First-principles data

crystal & symmetry & system & method & remark & result \\
\hline
Cu2ZnHfS4 & I-42m & +1.6% biaxial strain in the (001) plane & DFT-PBEsol & doubtful & low-frequency dielectric constant 11.3 \\
rhombohedral Ti$_{3}$S & #167 & - & DFT-HSE06 & - & density of states N(E) averaged over approximately E$_{F}$ ± 0.2 eV 0.516 states/eV per atom \\